Calculated properties

According to PBEsol on HSE06 geometries, Ti on Hf's site next to interstitial O in HfO2 [Pca21] (charge -1, spin 1/2, about C1 symmetry, nucleus: O with 1 Ti at 1.92 Å, 1 O at 2.02 Å and 2 Hf at 2.08 to 2.39 Å, part of the defect, 2.02 Å from the atom with the most spin) (remark: this charge is never the stable one; the electron may be partly the host's own) has an isotropic ¹⁷O hyperfine constant A_iso of -57.5 MHz, an electron–nuclear dipolar coupling constant T for ¹⁷O (A∥ = A_iso + 2T) of -57.2 MHz, a nuclear quadrupole coupling constant of ¹⁷O of -5.18 MHz and a spin-up minus spin-down electron count in the atom's Voronoi cell of 0.361 electrons.
According to PBEsol on HSE06 geometries, Pt_{Ge} in Ge (germanium) (at the measured lattice, charge +1, spin 1/2, about C3v symmetry, nucleus: Pt with 4 Ge at 2.41 Å, part of the defect and with the most spin) (remark: transition-metal guests' couplings missed their lab check; sensitive to the k-mesh; much of the isotropic part may be the PAW potential's error; rough, as it's sensitive to the k-mesh; the orbital term is left out, and may be large) has an average of the three principal values of the ¹⁹⁵Pt hyperfine tensor of -59.1 MHz.
At the r2SCAN+rVV10 level, a regular near-interface Si-N bond for nitrided SiO2 on polar-face 4H-SiC (0.3 Å into the amorphous SiO2 from interface 1, the Si face, (0001), of 4H-SiC against nitrided SiO2, total charge 0, reaction: among the atoms of Si-N + HCl, a step that breaks Si-C and Cl-H and forms Si-Cl, Si-C and N-H) (remark: one path at one site in one model; a more direct path may be much lower; more than one step, with one saddle converged; not checked against measurements) shows an E_TS relative to neutral site + HCl(g) of 1.93 eV.
According to HISS, an O-vacancy defect with SH added, near the a-SiO2/a-InGaZnO4 heterointerface (1.3 Å from interface 1 on the amorphous InGaZnO4 side) (remark: one site in one model; a metastable level in HSE06; the passivant doesn't stay bonded at the defect; includes a wider rearrangement of the stack; the same calculation in HSE06 missed its lab check) has a trap energy E_T − E_V for the +2/+1 transition, with respect to the a-InGaZnO4 valence band of 1.46 eV.
According to HSE, Be_{Ga}–C_{O} in beta-gallia [#12] (charge 0, spin 1/2, on the Ga site with 4 O at a mean 1.84 Å and the O site with 3 Ga at a mean 1.87 Å, about C1 symmetry, nucleus: Ga with 3 O at 1.83 to 1.89 Å and 1 C at 1.96 Å, 1.96 Å from the atom with the most spin) (remark: this charge is never the stable one; the isotropic part lacks core polarization) has a smallest-magnitude principal value of the ⁶⁹Ga hyperfine tensor of -21.5 MHz, a ⁶⁹Ga A-tensor eigenvalue of intermediate magnitude of -51.8 MHz and a ⁶⁹Ga principal hyperfine coupling constant (largest in magnitude) of -56.3 MHz.
According to RPBE ΔSCF on r2SCAN+rVV10 geometries, a C atom (in C8H23HfN4; bonded to 2 H and N, and to 3 W of the surface) of reacted Hf(NMe2)4 (split into C8H23HfN4 (on W) and H (on W)) on bare W(110) (coverage 0.88 per nm²) (remark: not checked against measurements; other products may be lower) has a core-level C 1s binding-energy shift (relative to C bonded to 3 H and N in gaseous Hf(NMe2)4, a mean over 8 such atoms, after adding the adsorbate-free surface's work function) of -0.69 eV.
At the GGA-PBEsol level, perovskite KTaO3 ((111) film at 0% biaxial strain, space group Pm-3m, pseudocubic axes a ≤ b ≤ c, single domain at 0 K and fixed strain) (remark: the same calculation in r2SCAN+rVV10 missed its lab check; the soft mode is very sensitive to the pseudopotentials) shows a mean static relative permittivity of 319, a static k value in the film thickness direction of 311, a zero-frequency relative permittivity along a of 319, a b-axis static dielectric constant of 319 and a c-axis static κ of 319.
At the rev-vdW-DF2 level, loss of one Cl atom from adsorbed Al(C2H5)Cl2 to the surface, forming Al(C2H5)Cl* and Cl*, on Al-terminated NiAl(100) (remark: this method missed its lab check) shows a transition-state energy relative to the adsorbed reactant of 0.23 eV and an E_TS − E(gas-phase reactant) of -2.38 eV.
At the binary-encounter-Bethe (BEB) theory on G0W0 levels//ωB97X-D3(BJ) level, gaseous ZrBr3 (name: zirconium tribromide) (remark: not checked against measurements) shows a total electron impact ionisation cross-section at 10 eV of 0.220 Å², a total electron impact ionisation cross-section at 12 eV of 0.921 Å², a total electron impact ionisation cross-section at 15 eV of 4.25 Å², a total electron impact ionisation cross-section at 20 eV of 8.80 Å², a total electron impact ionisation cross-section at 30 eV of 13.9 Å² and a total electron impact ionisation cross-section at 50 eV of 17.2 Å².
At the RPBE on rescaled r2SCAN geometries level, a free-standing (111) nanofilm (thickness 1.16 nm) of TaC (tantalum monocarbide) [#225] (9 atomic layers, Ta-terminated on both sides, T = 300 K, transport along [10-1]) (remark: not checked against measurements) shows a ballistic conductance per unit width of 6.29 G₀/nm, a ballistic conductance per unit area of 0.417 ×10¹⁵ S/m², a bulk-normalized ballistic conductance per area of 0.394 and a relative conductivity σ/σ_bulk (constant-τ approximation, same τ for both) of 0.164.
At the r2SCAN+rVV10 level, the band of the antisymmetric Ir-O stretch of O bonded to three Ir (2 modes per cell) at the reacting site after the step OH* → O* + H* (earlier: OH is adsorbed alone) on bare Ir(111) (1.0 nm² cell) (remark: the product may have lower forms) shows a mean internuclear distance r of the bonds taking part in the stretch of 2.042 angstrom and a longitudinal interatomic force constant (Cartesian IFC) of the bond of 8.1 eV/Å².
At the PBE0-D3(BJ)//ωB97X-D3(BJ) level, the gas-phase dissociative ionization e⁻ + La(NH2)(OiPr)2 → La(OiPr)2 + NH2⁺ + 2 e⁻ (remark: not checked against measurements) shows a reaction threshold energy from thermochemistry at 0 K of 14.78 eV.